Simulation summary

Calculations on NbSiC2 [P3m1, No. 156] (+1.6% biaxial strain in the (0001) plane) with r²SCAN yield a density of states within about 0.4 eV of the Fermi level of 0.320 states/eV per atom.
Calculations on Ti3C2Ge MAX phase with PBE yield a density of states within about 0.4 eV of the Fermi level of 0.308 states/eV per atom.
Calculations on titanium molybdenum tantalum sulfide (TiMo2TaS8) [Pmm2, No. 25] with LDA yield a density of states within about 0.4 eV of the Fermi level of 0.506 states/eV per atom.
With PBEsol, we obtain for hafnium niobium carbide (Hf5Nb3C8) [P4/mmm, No. 123] (+1.5% biaxial strain in the (100) plane) a density of states within about 0.4 eV of the Fermi level of 0.253 states/eV per atom and a mean in-plane stress, positive in tension of 8.599 GPa.
Calculations on Nb4NaO5F [P4/mmm, No. 123] (+2% biaxial strain in the (001) plane, other dimensions held) with WC yield a density of states within about 0.4 eV of the Fermi level of 0.250 states/eV per atom.
Calculations on MoSn3Se6Te2 [Pm, No. 6] with rev-vdW-DF2 yield a density of states within about 0.4 eV of the Fermi level of 0.470 states/eV per atom.
Calculations on Ti2AlSe4 [Fd-3m] (at 9 GPa) with PBE yield a density of states within about 0.4 eV of the Fermi level of 0.706 states/eV per atom and a spin polarisation near the Fermi level of 8.10 %.
Calculations on lithium nickel indium antimonide (LiNi6In3Sb3) [P-6m2, No. 187] with PBEsol+SOC yield a density of states within about 0.4 eV of the Fermi level of 0.501 states/eV per atom.